First-principles data

formula; space group; functional; aggregate shear-wave velocity V_S [km/s]; Debye temperature from elastic wave velocities [K]
SrCaSc4O8; No. 216; rigid-ion Morse (force field); 3.126; 436.4
HfTi2Sn; Pmmm; HSE06; 2.738; 338.6
Ca7MgSi4; P-43m; PBEsol; 3.465; 374.3
CaCdH2O2F2; No. 6; SevenNet-0 (machine-learned potential); 2.538; 366.3
Al3InSb2Bi2; Fmm2; PET-OMat-S (machine-learned potential); 2.023; 208.3
Cs2Ag2TiS4; No. 21; PBEsol; 1.891; 209.3
Ba3SrPt2I2; No. 6; r²SCAN; 1.340; 134.8
IrRh2Zn; No. 65; PBEsol; 2.948; 411.0
Cu3AuIn8; No. 221; PET-OMAD-S (machine-learned potential); 1.668; 201.7
Mo2SiGe; Pmmm; HSE06; 2.706; 370.0
Cu2Al2S3Te; No. 5; PBEsol; 2.777; 341.4
Ir6Cu3MgZn2; No. 35; PET-OMAD-S (machine-learned potential); 2.686; 372.0
W8Al3Ga; No. 71; PBEsol; 2.547; 341.6
Ba2CaGeTe4; No. 10; PBEsol; 2.002; 203.0
Sr3CaSb8; No. 8; PBEsol; 1.853; 198.3
La2PdCu; No. 38; HSE06; 1.341; 152.5